## tetragonal AgPdCaSi2 in I-4m2
PET-OMAD-S (machine-learned potential) results
lowest optical phonon frequency at Γ (imaginary shown as negative): 106.2 cm-1

## hexagonal LiCsTe in P-6m2
MACE-MPA-0 (machine-learned potential) results
remark: without LO-TO splitting
highest optical phonon frequency at Γ: 292 cm-1

## monoclinic FeCaOTe in P2_1/m, constrained to the CaFeOSe lattice
DFT (r2SCAN) results
net magnetic moment μ: 0.00 μB per atom

## Ag2BiGaO4 in P-3m1
MACE-MPA-0 (machine-learned potential) results
formation enthalpy: -1.01 eV per atom

## GeSiS2Se2 in C2
LAK results
average volume per atom: 25.9 A^3/atom

## rhombohedral NbZrC2 in R3m
PET-OMat-S (machine-learned potential) results
G_Hill: 105.3 GPa
isotropic Young's modulus in the Voigt–Reuss–Hill (VRH) scheme: 274.5 GPa
elastic stiffness c11: 409.7 GPa
elastic stiffness c12: 126.9 GPa
elastic stiffness c13: 126.6 GPa
elastic stiffness c33: 519.5 GPa
observed: Zr0.5Nb0.5C (alloy, Fm-3m): Young's modulus = 451 GPa (before irradiation)

## rhombohedral AlGa2Y2N5 in R3m
revPBE0 results
theoretical direct band gap: 3.360 eV

## tetragonal Ni2TiZrGe4 in P4mm
hybrid DFT (HSE06) results
average volume per atom: 15.2 A^3/atom

## rhombohedral As4Te3 in R-3m, 1.5 GPa
r²SCAN+D3(BJ) results
lowest optical phonon frequency at Γ (imaginary shown as negative): 40.79 cm-1

## orthorhombic AlCd2PO2 in Cmc2_1
TASK results
remark: doubtful
hole eff. mass (directional harmonic avg.): 1.109 m₀

## NaMg2GaO4 in I-42m
DFT-PBEsol results
elastic stiffness c33: 86.89 GPa
elastic stiffness c44: 68.32 GPa
polycrystalline Poisson's ratio ν (Hill average): 0.349
longitudinal wave velocity of the polycrystalline aggregate: 6.316 km s⁻¹
isotropic aggregate VS: 3.039 km s⁻¹
θD from elastic constants: 439.7 K

## monoclinic Al4GaP2N3 in C2
r²SCAN+D3(BJ) results
remark: doubtful: it includes the strain energy of another functional's geometry
excess enthalpy over a mechanical mixture of I-4 GaAl4P5 and I-4 GaAl4N5: 182.8 meV per atom

## monoclinic Cd2Pb2S3Te in Cm, uniaxial strain ε = -0.8% along [010]
DFT-PBEsol results
remark: doubtful: this method may have relaxed the cell to another structure than the given one; without LO-TO splitting
highest optical phonon frequency at Γ: 229 cm-1

## trigonal Ga2Hf4CN in P-3m1
PET-MAD-S 1.6 (machine-learned potential) results
average volume per atom: 15.8 A^3/atom

## monoclinic Nb2Pb2O7 in C2/m, constrained to the Sn2Nb2O7 lattice
GW (G₀W₀@r²SCAN) results
remark: doubtful: the step to a band edge, which was taken from another method's bands, may not hold here
theoretical band-gap energy: 4.11 eV

## rhombohedral BiRbSeTe in R3m
MACE-MPA-0 (machine-learned potential) results
lowest optical phonon frequency at Γ (imaginary shown as negative): 47.15 cm-1